{"formula": "splitting of adsorbed SiBr2 into adsorbed SiBr and one bromine adatom on the silicon-terminated (10-11) plane of hexagonal MoSi2", "xc": "harmonic transition-state theory on optB88-vdW//rev-vdW-DF2", "remark": "the same calculation in rev-vdW-DF2 missed its lab check on barriers; the surface itself rearranges", "log10 of the site-normalized backward rate constant in s⁻¹ at unit coverages, 300 °C": 6.1}
{"formula": "Cl atom transfer from adsorbed TaCl4 to the Al-terminated Al3Ta(110) surface, leaving TaCl3*", "xc": "harmonic transition-state theory on RPBE//rev-vdW-DF2", "log10 of the site-normalized backward rate constant in s⁻¹ at unit coverages, 300 °C": 7.7}
{"formula": "SiHCH2CHCH2* → SiCH2CHCH2* + H* on Co/Si-terminated CoSi2(110)", "xc": "harmonic transition-state theory on r²SCAN+rVV10//rev-vdW-DF2", "remark": "the same calculation in rev-vdW-DF2 missed its lab check on barriers; the saddle has no imaginary mode on a rigid slab", "log10 of the site-normalized backward rate constant in s⁻¹ at unit coverages, 300 °C": 8.1}
{"formula": "reaction TiCpCl3* + H* → TiCl3* + CpH* on N/Ti-terminated TiN(100)", "xc": "harmonic transition-state theory on RPBE//rev-vdW-DF2", "remark": "the saddle is only one stage's, and another may be higher; DFT didn't follow the whole path", "log10 of the site-normalized backward rate constant in s⁻¹ at unit coverages, 300 °C": 11.6}
{"formula": "reaction Hacac* → acac* + H* on Al/Co-terminated CoAl(110)", "case": "Hacac: acetylacetone (enol), acac: acetylacetonate", "xc": "harmonic transition-state theory on RPBE//rev-vdW-DF2", "log10 of the site-normalized backward rate constant in s⁻¹ at unit coverages, 300 °C": 2.2, "reactive sticking coefficient at 300 °C (log10)": -11.0}
{"formula": "*AlHI → *AlH + *I over Mo(110)", "xc": "harmonic transition-state theory on RPBE//rev-vdW-DF2", "log10 of the site-normalized backward rate constant in s⁻¹ at unit coverages, 300 °C": 8.8}
{"formula": "reaction NbH2Cp2* → NbH2(Cp)* + (Cp)* on Si-terminated NbSi2(10-12)", "xc": "harmonic transition-state theory on RPBE//rev-vdW-DF2", "remark": "the surface itself rearranges; a much lower path may exist; the saddle is mainly another motion than the bond's breaking", "log10 of the site-normalized backward rate constant in s⁻¹ at unit coverages, 300 °C": -12.0}
{"formula": "reaction Ru(CH2CHCH2)2(cod)* → Ru(CH2CHCH2)(CH2CCH2)(cod)* + H* on Ru(0001)", "case": "cod: 1,5-cyclooctadiene", "xc": "harmonic transition-state theory on RPBE//rev-vdW-DF2", "remark": "a bond is so stretched that an adsorbate may be little more than its pieces; it probably has a faster way to split", "log10 of the site-normalized backward rate constant in s⁻¹ at unit coverages, 300 °C": -3.6}
{"formula": "Al(CH3)3Cl* → Al(CH3)3* + Cl* on Al/Rh-terminated RhAl(110)", "xc": "harmonic transition-state theory on r²SCAN+rVV10//rev-vdW-DF2", "remark": "the same calculation in rev-vdW-DF2 missed its lab check on barriers", "log10 of the site-normalized backward rate constant in s⁻¹ at unit coverages, 300 °C": 6.1}
{"formula": "SiH2F2* → SiH2F* + F* on Ni/Si-terminated NiSi(111)", "xc": "harmonic transition-state theory on RPBE//rev-vdW-DF2", "log10 of the site-normalized backward rate constant in s⁻¹ at unit coverages, 300 °C": -2.4, "reactive sticking coefficient at 300 °C (log10)": -11.5}
{"formula": "reaction Zn(Me-amd)(C2H5)* → Zn(C2H5)* + Me-amd* on Cu(111)", "case": "Me-amd: N,N'-dimethylacetamidinate", "xc": "harmonic transition-state theory on optB88-vdW//rev-vdW-DF2", "remark": "the same calculation in rev-vdW-DF2 missed its lab check on barriers; no saddle, as the path falls straight to the products; a reactant or product has no intact minimum", "log10 of the site-normalized backward rate constant in s⁻¹ at unit coverages, 300 °C": 11.7}
{"formula": "cleavage of fluorine from surface-bound SiCl2F2, with SiCl2F and F both staying adsorbed, on C54-TiSi2(111) terminated by silicon", "xc": "harmonic transition-state theory on RPBE//rev-vdW-DF2", "remark": "DFT didn't follow the whole path", "log10 of the site-normalized backward rate constant in s⁻¹ at unit coverages, 300 °C": 3.2, "reactive sticking coefficient at 300 °C (log10)": -14.4}
{"formula": "bond-breaking step CO2* → CO* + O* on oxygen-precovered rhodium (211), 15.0 O nm⁻²", "case": "1.07 nm² cell", "xc": "harmonic transition-state theory on optB88-vdW//rev-vdW-DF2", "remark": "the same calculation in rev-vdW-DF2 missed its lab check on clean surfaces' barriers; an adsorbed state may be short-lived; the barrier may be too high, as the path starts above the reactants' lowest state; the layer rearranges into a higher form than its reference, and a lower one may exist; the search may have missed a lower arrangement of the layer", "log10 of the site-normalized backward rate constant in s⁻¹ at unit coverages, 300 °C": 8.0}
{"formula": "elementary step RuH(PF3)4* + * → RuH(PF3)3* + PF3* on Al-terminated RuAl(100)", "xc": "harmonic transition-state theory on r²SCAN+rVV10//rev-vdW-DF2", "remark": "the same calculation in rev-vdW-DF2 missed its lab check on barriers; an adsorbate has partly split", "log10 of the site-normalized backward rate constant in s⁻¹ at unit coverages, 300 °C": -13.7}
{"formula": "cleavage of oxygen from surface-bound WOF3, with WF3 and O both staying adsorbed, on tetragonal WSi2(112) terminated by silicon", "xc": "harmonic transition-state theory on r²SCAN+rVV10//rev-vdW-DF2", "remark": "the same calculation in rev-vdW-DF2 missed its lab check on barriers; the surface itself rearranges; a much lower path may exist", "log10 of the site-normalized backward rate constant in s⁻¹ at unit coverages, 300 °C": 4.6}
{"formula": "Mo((CH3)3CNH2)(NH)* → Mo(NH)* + (CH3)3CNH2* on the Mo/N-terminated β-Mo2N(001) surface", "xc": "harmonic transition-state theory on optB88-vdW//rev-vdW-DF2", "remark": "the same calculation in rev-vdW-DF2 missed its lab check on barriers; the program warned about an electronic state; no saddle, and the path may rise further", "log10 of the site-normalized backward rate constant in s⁻¹ at unit coverages, 300 °C": 10.0}
{"formula": "Si3H8* → SiH3SiHSiH3* + H* on Co/Si-terminated CoSi(100)", "xc": "harmonic transition-state theory on rev-vdW-DF2", "remark": "this method missed its lab check on barriers; it probably has a faster way to split; no saddle was found on the path", "log10 of the site-normalized backward rate constant in s⁻¹ at unit coverages, 300 °C": 7.6, "reactive sticking coefficient at 300 °C (log10)": 0.0}
{"formula": "elementary step AlH3Br* + ScBr2* → AlH2Br* + ScHBr2* on Al/Sc-terminated Al3Sc(111)", "xc": "harmonic transition-state theory on optB88-vdW//rev-vdW-DF2", "remark": "the same calculation in rev-vdW-DF2 missed its lab check on barriers; further bonds break past the saddle", "log10 of the site-normalized backward rate constant in s⁻¹ at unit coverages, 300 °C": 10.1}
{"formula": "H atom transfer from adsorbed CH3C(C)CH2 to the Si-terminated TaSi2(10-12) surface, leaving CH3C(C)CH*", "xc": "harmonic transition-state theory on RPBE//rev-vdW-DF2", "log10 of the site-normalized backward rate constant in s⁻¹ at unit coverages, 300 °C": 3.5}
{"formula": "AlCl2* + CuCl* -> AlCl3* + Cu* on Al-terminated θ-CuAl2 (001)", "xc": "harmonic transition-state theory on r²SCAN+rVV10//rev-vdW-DF2", "remark": "the same calculation in rev-vdW-DF2 missed its lab check on barriers; the surface itself rearranges; a lower minimum than the products' lies just after the saddle", "log10 of the site-normalized backward rate constant in s⁻¹ at unit coverages, 300 °C": 8.7}
{"formula": "the reaction NH2* + O* → NH* + OH* on Si-terminated Mo3Si(110)", "xc": "harmonic transition-state theory on rev-vdW-DF2", "remark": "this method missed its lab check on barriers", "log10 of the site-normalized backward rate constant in s⁻¹ at unit coverages, 300 °C": 9.5}
{"formula": "the reaction IrCl3* + Al* → IrCl2* + AlCl* on Ir(111)", "xc": "harmonic transition-state theory on rev-vdW-DF2", "remark": "this method missed its lab check on barriers; a bond is so stretched that an adsorbate may be little more than its pieces", "log10 of the site-normalized backward rate constant in s⁻¹ at unit coverages, 300 °C": 0.4}
{"formula": "the reaction Al(CH3)3Cl* → Al(CH3)2Cl* + CH3* on Al-terminated Al3Ti(110)", "xc": "harmonic transition-state theory on rev-vdW-DF2", "remark": "this method missed its lab check on barriers; an adsorbate has partly split", "log10 of the site-normalized backward rate constant in s⁻¹ at unit coverages, 300 °C": 5.7}
{"formula": "CH3CH2CH3* → CH3CH2CH2* + H* on Al/Ni-terminated NiAl(110)", "xc": "harmonic transition-state theory on RPBE//rev-vdW-DF2", "log10 of the site-normalized backward rate constant in s⁻¹ at unit coverages, 300 °C": 7.4, "reactive sticking coefficient at 300 °C (log10)": -18.3}